Calculated properties

* hydroxylated α-cristobalite SiO₂(101) (single silanols, 4.9 OH/nm²), reaction O-Ge(OEt)3* + NH3 → O-Ge(NH2)(OEt)2* + EtOH (co-reactant's ligand exchange; following O-H* + Ge(OEt)4 → O-Ge(OEt)3* + EtOH; the grafted Ge is bonded to one O of the surface), 1.63 nm² cell: HSE06-D3(BJ)//r2SCAN+rVV10 with a CCSD(T) cluster correction (remark: not checked against measurements) energy of adsorption of the unreacted species (exothermic taken as negative) -0.73 eV, ΔE_rxn (separated reactants → separated products) 0.55 eV, reaction energy ΔE from non-interacting reactants to adsorbed products, desorption not included -0.28 eV, ΔE for desorption of the volatile product 0.83 eV